DFT results

At the r2SCAN level, a Sn_{Ge} center in Ag2 Cd1 Ge1 Te4 (I-42m) (substituted fraction x = 1/4) shows a length of lattice vector a of 6.389 Å, a unit cell dimension c of 12.81 Å, a mean distance between the dopant and its 4 nearest neighbours of 2.781 Å and a change in average atomic volume of 1.298 %. According to r2SCAN, a Mn_{Zn} center in kesterite Cu2ZnGeS4 (substituted fraction x = 1/5) has a length of lattice vector a of 5.310 Å, a unit cell dimension c of 10.57 Å, a mean distance between the dopant and its 4 nearest neighbours of 2.384 Å and a change in average atomic volume of 0.511 %. At the PBEsol level, Hg1 Se2 Te2 Zn3 (Amm2) shows a length of lattice vector a of 4.236 Å, a unit-cell parameter b of 8.447 Å, a unit cell dimension c of 11.93 Å, a mass density of 6.300 g/cm³, a ⟨d_NN⟩ of 2.536 Å and a mean interatomic distance between zinc and its 4 nearest neighbouring atoms of 2.558 Å. According to r2SCAN, a Cl_{S} center in a sheet of Hf1 S2 (substituted fraction x = 1/24) has a length of lattice vector a of 3.630 Å, a thickness between the outermost atoms of 2.952 Å, a mean distance between the dopant and its 3 nearest neighbours of 2.695 Å and a relative variation of the area per atom of -0.482 %. According to r2SCAN, a P_{Te} center (site 2 of 4) in Pb3 Se1 Sn2 Te4 (Cm) (substituted fraction x = 1/12) has a length of lattice vector a of 7.712 Å, a unit-cell parameter b of 4.494 Å, a unit cell dimension c of 18.62 Å, a mean distance between the dopant and its 6 nearest neighbours of 2.943 Å and a change in average atomic volume of -2.552 %. According to r2SCAN, Cd1 O5 Zn4 (I-4) has a length of lattice vector a of 7.352 Å, a unit cell dimension c of 4.685 Å, a mass density of 5.954 g/cm³, a ⟨d_NN⟩ of 1.998 Å and a mean interatomic distance between zinc and its 4 nearest neighbouring atoms of 1.979 Å. According to r2SCAN, Cd2 S1 Se1 (Cm) has a length of lattice vector a of 15.67 Å, a unit-cell parameter b of 4.253 Å and a unit cell dimension c of 7.361 Å. At the PBEsol level, C1 Cr1 N3 Ti3 (R3m) shows a length of lattice vector a of 2.986 Å and a unit cell dimension c of 28.63 Å. At the r2SCAN level, an As_{Sn} center in Si7 Sn1 (I-42m) (substituted fraction x = 1/4) shows a length of lattice vector a of 5.573 Å, a unit cell dimension c of 10.97 Å, a mean distance between the dopant and its 4 nearest neighbours of 2.463 Å and a change in average atomic volume of -1.634 %. At the r2SCAN level, a Mn_{Co} center in C1 Co1 Mg1 Y2 (P4/mmm) (substituted fraction x = 1/6) shows a length of lattice vector a of 5.075 Å, a unit cell dimension c of 3.667 Å, a mean distance between the dopant and its 2 nearest neighbours of 1.842 Å and a change in average atomic volume of 0.185 %. According to r2SCAN, a Zn_{Si} center in Pt1 Si3 Y2 (P6/mmm) (substituted fraction x = 1/12) has a length of lattice vector a of 8.148 Å, a unit cell dimension c of 4.075 Å, a mean distance between the dopant and its 3 nearest neighbours of 2.365 Å and a change in average atomic volume of 0.197 %. According to r2SCAN, Ba4SiGe (R-3m) has a length of lattice vector a of 5.664 Å, a unit cell dimension c of 27.71 Å, a mass density of 4.205 g/cm³, a ⟨d_NN⟩ of 3.463 Å and a separation of the closest pair of atoms of 3.458 Å.